Computed values

| Formula | Symmetry | Theory | Superconducting temperature at other mu star (0.10) [K] | Superconducting temperature at other mu star (0.16) [K] |
|---|---|---|---|---|
| CrB-type CaSi | - | r2SCAN meta-GGA | 0.00 | 0.00 |
| VYB₄ | Pbam | DFT (PBEsol) | 0.00 | 0.00 |
| CaCoIrSi2 | I-4m2 | PBEsol + spin-orbit coupling | 0.00 | 0.00 |
| Cu₄Sc₃Ge₄ | Immm | r2SCAN meta-GGA | 0.00 | 0.00 |
| Ga₅PtSc₃ | P-62m | PBEsol + spin-orbit coupling | 0.00 | 0.00 |
| IrZrSi | Pnma | PBEsol + spin-orbit coupling | 3.4 | 1.3 |
| RhV₅Si₂ | P-4m2 | r2SCAN meta-GGA | 6.1 | 2.4 |
| Al₂Co₂Ge | P-3m1 | r2SCAN meta-GGA | 0.00 | 0.00 |
| Pt6CuGa | Fm-3m | PBEsol + spin-orbit coupling | 2.9 | 1.3 |
| AuNi₂Ge₄ | R-3m | r2SCAN meta-GGA | 0.49 | 0.00 |
| Au₃RhHf₂ | P4mm | PBEsol + spin-orbit coupling | 0.89 | 0.26 |
| Al₆Fe | Cmcm | r2SCAN meta-GGA | 1.7 | 0.35 |
| Sn₂Zr | Fddd | PBEsol + spin-orbit coupling | 0.00 | 0.00 |
| Cu₂RhZr | I4/mmm | r2SCAN meta-GGA | 0.00 | 0.00 |
| BiIn₂Te | R-3m | r2SCAN meta-GGA | 2.5 | 1.2 |
| Sn₅Rh₆B₂ | P-62m | PBEsol + spin-orbit coupling | 0.00 | 0.00 |